We ran r2SCAN with the coupling to phonons on NbPd7 in Cmmm (spin-orbit: if heavy) and found that its Sommerfeld coefficient γ (r2SCAN, SOC-corrected where applicable) is 10.32 mJ/(mol K²).
When IrSbS in Pca21 is calculated with r2SCAN, the modulus of rigidity is 98 GPa and the Young's modulus E is 242 GPa.
When LiCuO in I4/mmm (temperature: 300, carriers: holes, doping: 19) is calculated with r2SCAN, the hole mobility μ_h at room temperature along the second-highest-mobility axis (AMSET) is 13 cm²/(V s), the Fröhlich scattering fraction for holes in the impurity-free crystal at room temperature is 98 %, the polar optical phonon scattering rate of holes in the pure crystal at room temperature is 36.0 per ps, the AMSET-calculated mobility at room temperature for a hole concentration of 10¹⁹ cm⁻³ is 5 cm²/(V s), the AMSET electrical conductivity at room temperature for a hole concentration of 10¹⁹ cm⁻³ is 8 S/cm and the peak thermoelectric power factor (PF) for holes along the most favorable axis calculated with AMSET at room temperature is 3.5 μW/(cm K²).
When BaW2O6 in Cmcm (gap: HSE06, wavelength: 365, period: 100, width: 30, height: 150) is calculated with r2SCAN, with independent particles, the optical constant n of the film at a wavelength of 365 nm is 1.73 and the Im(ñ) of the film at 365 nm is 0.03.